rev-vdW-DF2//r²SCAN+rVV10 gives the etch step Cl(g) → Cl (on the site's own Si), with none of the surface's bonds parted (the first reaction of Cl• near the Si-Si back bond of (*Si)3SiCl) on Si(111) with every top Si atom bearing a single H (surface unit cell of 1.15 nm²) (remark: r2SCAN+rVV10 missed its lab check on barriers; a barrierless path may exist; a structure isn't fully relaxed; another bond may react more easily; its electronic state is in doubt; semilocal DFT tends to lower or remove radicals' barriers; the etchant has already bound at the start; the saddle may be that of another motion) an E_a from the initial state of the path of 0.21 eV.

HSE06-D3(BJ)//r²SCAN+rVV10 with a ωB97M-V cluster correction gives the etch step (*O)3SiCl + Cl2(g) → (*O)2SiCl2 + *OCl (Cl2 breaking the Si-O back bond) on a-SiO2 with 4.1 surface OH sites per nm² (Si center with bond distances of 1.61, 1.63 and 1.64 Å to O and 2.01 Å to Cl before reaction, 1.64 Å bond cleaved, 1.45 nm² simulation cell) (remark: r2SCAN+rVV10 missed its lab check on barriers; a lower path may exist; one patch of a glass that a learned potential made; one site of one small amorphous model; the surface is metastable, as it has a lower form) an activation barrier relative to the adsorbed reactants of 3.53 eV, a transition-state energy relative to the separated reactants of 3.05 eV, a reverse activation barrier of 2.69 eV and an effective barrier (largest energy rise from an earlier to a later state along the pathway) of 3.53 eV.